{"compound": "tetragonal Al4AsSb3", "space_group": "P-4m2", "method": "DFT-r2SCAN", "direction-averaged hole mass mh (harmonic mean) [m_0]": 0.215, "Voigt–Reuss–Hill shear modulus [GPa]": 34.80, "VRH-averaged elastic modulus E [GPa]": 87.47, "C11 [GPa]": 113.0, "C12 [GPa]": 23.56}
{"compound": "Sc2InYN4", "space_group": "P2/m", "method": "WC", "direction-averaged hole mass mh (harmonic mean) [m_0]": 0.402}